Computed values

Q: What does r2SCAN molecular dynamics give for one impact of a neutral 15 eV He atom on bare (100) face of W (incident along the normal, on a line that passes 1.65 Å from W at the top and 1.80 Å from W at the top, slab at 0 K) (remark: one trajectory, not a mean)?
A: The largest depth attained by He along the inward normal from the uppermost host atom (negative above it) is 0.47 Å, the r_min(projectile–W) over the trajectory is 1.17 Å and the maximum W recoil energy in the slab is 0.99 eV.